| compound | symmetry | case | functional | workfunction [eV] | experiment |
|---|---|---|---|---|---|
| (211) fcc elemental ruthenium surface | - | - | r²SCAN | 4.5 | Ru (hcp, P63/mmc): work function = 4.52 eV (photoelectric) |
| (100) orthorhombic Y5Si4 surface | Cmce | - | r²SCAN | 4.5 | - |
| (122) triclinic FeCo4Ni7 surface | P-1 | - | r²SCAN | 5.0 | - |
| (31-2) monoclinic Ag5Au4Zn2 surface | C2/m | - | r²SCAN | 4.7 | - |
| (001) monoclinic Ba5ScO6 surface | C2/m | - | r²SCAN | 2.5 | - |
| Gd2Co7B3 | P6/mmm | (10-12) surface | r²SCAN | 3.6 | - |
| ErRhSn | P-62m | (10-10) surface | r²SCAN | 3.7 | - |
| Zr2CuSi2 | C2/m | (001) surface | r²SCAN | 4.7 | - |
| Ba3Sn2 | P4/mbm | (201) surface | r²SCAN | 2.7 | - |
| (100) tetragonal YSi3 surface | I4/mmm | - | r²SCAN | 4.3 | - |
| Y3Ge4 | Cmcm | (010) surface | r²SCAN | 3.2 | - |
| Ni5B2 | C2/c | (100) surface, no spin | PBEsol | 4.3 | - |
| (210) tetragonal Ti6CN2 surface | P42/mnm | - | r²SCAN | 3.9 | - |
| YPdAg | Cmcm | (011) surface | r²SCAN | 3.5 | - |
| (201) monoclinic Sc8Ni2Ru surface | C2/m | without spin polarization | r²SCAN | 2.9 | - |
| (110) tetragonal FePb2 surface | I4/mcm | - | r²SCAN | 4.1 | - |
| (114) tetragonal MgCuAg2 surface | I4/mmm | - | r²SCAN | 4.1 | - |
| (121) orthorhombic Ti5VIr6 surface | Immm | - | r²SCAN | 4.1 | - |
| (21-30) hexagonal Zr5Al3C surface | P63/mcm | - | r²SCAN | 4.4 | - |
| (112) orthorhombic HfMoSi surface | Pnma | - | r²SCAN | 4.3 | - |
| (103) orthorhombic YMoN2 surface | Pnma | - | r²SCAN | 3.8 | - |
| (0001) hexagonal Zr4GaN2 surface | P63/mmc | - | r²SCAN | 4.5 | - |
| YNiCu | Pmma | (110) surface, no spin | r²SCAN | 3.2 | - |
| (110) antiperovskite Fe3PtN surface | - | - | r²SCAN | 3.8 | - |